First-principles data

- thermal ALD of CoSi on Co/Si-terminated CoSi(100) from Co(CH2CHCH2)(CO)3, then SiH4, then H2, doses: 10 Pa for 2 s then 100 Pa for 10 s then 100 Pa for 10 s, with 5 s purges: a mean-field microkinetic model on optB88-vdW//rev-vdW-DF2 (worse than guessing on published processes) (remark: this model missed its lab check; growth from the precursor alone may be false; the model has no sink for the precursor's carbon, so any that stays limits growth; self-limited growth, off the film's composition) net areal density of Co atoms added per cycle at 200 °C 8.2 atoms/nm², net areal density of Si atoms added per cycle at 200 °C 16 atoms/nm²
- thermal ALD of CoSi2 on Si-terminated CoSi2(111) from Co(Me-amd)2, then SiCl4, then H2, doses: 10 Pa for 2 s then 100 Pa for 10 s then 100 Pa for 10 s, with 5 s purges, Me-amd: N,N'-dimethylacetamidinate: a mean-field microkinetic model on optB88-vdW//rev-vdW-DF2 (worse than guessing on published processes) (remark: this model missed its lab check; growth from the precursor alone may be false; the precursor already loosens a ligand as it lands; the model has no sink for the precursor's carbon, so any that stays limits growth; no growth of CoSi2, with solid C favoured; that may be false, as this functional puts deposition too far uphill) net areal density of Co atoms added per cycle at 100 °C 0.00 atoms/nm², net areal density of Si atoms added per cycle at 100 °C 0.00 atoms/nm²